Simulation summary

compound; symmetry; case; method; Seebeck coefficient at 600 K (doping 1e+18 per cm³) [μV/K]; Seebeck coefficient at 600 K (doping 1e+19 per cm³) [μV/K]; Seebeck coefficient at 600 K (doping 1e+20 per cm³) [μV/K]; Seebeck coefficient at 600 K (doping 1e+21 per cm³) [μV/K]
Sr₅SeS₄; C2/m, #12; hole-type charge carriers; HSE06+SOC; 619; 422; 236; 94
C4H10CuIN2; C2/m; electrons; r²SCAN+SOC; -542; -346; -164; -58